Calculated properties

SnSSe, sheet, on the lattice of WSSe by HSE06 (remark: doubtful: this k-mesh is coarse for a metal) -> vacuum work function 5.57 eV
TiTe2, two-dimensional (2D) nanosheet by PBE -> vacuum work function 4.86 eV
TaNb2S6, two-dimensional (2D) nanosheet, at the lattice parameters of TaNb2Se6 by PBEsol -> vacuum work function 5.50 eV
GeSc2S2Te2, two-dimensional (2D) nanosheet, both in-plane lattice constants changed by +2% by r2SCAN+rVV10 (remark: doubtful) -> vacuum work function 5.29 eV
ordered ReS0.5Se1.5, two-dimensional (2D) nanosheet by HSEsol (remark: doubtful: this k-mesh is coarse for a metal) -> vacuum work function 4.43 eV
VTe2, two-dimensional (2D) nanosheet by WC -> vacuum work function 4.60 eV
ordered GeSe1.5S0.5, two-dimensional (2D) nanosheet by LDA (remark: doubtful) -> vacuum work function 5.74 eV
TiS2, two-dimensional (2D) nanosheet by LDA -> vacuum work function 5.96 eV
NbW2S5Se, two-dimensional (2D) nanosheet, ε = +3% along the shortest lattice translation, zero transverse strain by PBE (remark: doubtful) -> vacuum work function 5.82 eV
SnV2S6, two-dimensional (2D) nanosheet, at the lattice parameters of SnPt2S6 by PBE -> vacuum work function 6.01 eV
SnReS4, sheet by rSCAN -> vacuum work function 5.72 eV
HfTaTe4, two-dimensional (2D) nanosheet, both in-plane lattice constants changed by +2% by vdW-DF2 -> vacuum work function 4.71 eV
PdTa2S4Se2, two-dimensional (2D) nanosheet by PBE (remark: doubtful) -> vacuum work function 5.31 eV
SnCdSeTe, sheet by LDA (remark: doubtful) -> vacuum work function 4.71 eV
ordered HfSe0.25S0.75Te, two-dimensional (2D) nanosheet by PBE (remark: doubtful) -> vacuum work function 4.66 eV
NbS2, two-dimensional (2D) nanosheet by r2SCAN -> vacuum work function 5.40 eV
TaTeSe, two-dimensional (2D) nanosheet by LDA -> vacuum work function 5.35 eV
CuSnO2, sheet, +1% uniaxial strain along a shortest lattice vector by PBEsol (remark: doubtful) -> vacuum work function 5.20 eV
Pb2CrWTe6, two-dimensional (2D) nanosheet by PBEsol -> vacuum work function 4.82 eV
GeSc2Se2Te2, two-dimensional (2D) nanosheet, both in-plane lattice constants changed by -1% by r2SCAN (remark: doubtful) -> vacuum work function 5.19 eV
CuGaSeTe, two-dimensional (2D) nanosheet by r2SCAN (remark: doubtful) -> vacuum work function 4.91 eV
TaSe2, two-dimensional (2D) nanosheet by LDA -> vacuum work function 5.64 eV
ordered SnSTe0.75Se0.25, two-dimensional (2D) nanosheet by LDA -> vacuum work function 5.12 eV
NbW3Se6Te2, sheet by PBEsol (remark: doubtful) -> vacuum work function 4.96 eV
Re2Te3S, sheet, on the lattice of W2Te3S by LDA (remark: doubtful) -> vacuum work function 4.69 eV
BiTaS2Se2, two-dimensional (2D) nanosheet by PBEsol (remark: doubtful) -> vacuum work function 5.51 eV
TiSSe, two-dimensional (2D) nanosheet by LDA -> vacuum work function 5.69 eV
ordered Hf0.5Ti0.5SeTe, two-dimensional (2D) nanosheet by PBE (remark: doubtful) -> vacuum work function 4.94 eV
SnZrS2Te2, two-dimensional (2D) nanosheet, both in-plane lattice constants changed by +1.5% by PBE (remark: doubtful) -> vacuum work function 5.14 eV
Ti2SSe3, sheet, +0.75% uniaxial strain in its plane, at right angles to a shortest lattice vector by PBE -> vacuum work function 5.32 eV
Ga2STe2, two-dimensional (2D) nanosheet, at the lattice parameters of Sb2STe2 by PBE+D3(BJ) (remark: doubtful) -> vacuum work function 6.04 eV
NbMoSe4, two-dimensional (2D) nanosheet, both in-plane lattice constants changed by +1.5% by PBE -> vacuum work function 5.53 eV